First-principles data

HSE06 run on BaSe2Te [P-421m] finished: calculated lowest direct bandgap = 1.85 eV, calculated energy gap including spin-orbit interaction = 1.81 eV